{"compound": "MgAlCrO4", "space_group": "P-4m2", "method": "r2SCAN+U", "volume [Å³/atom]": 9.9}
{"compound": "Cr2SeS2", "space_group": "C2/m", "method": "r2SCAN", "volume [Å³/atom]": 17.9}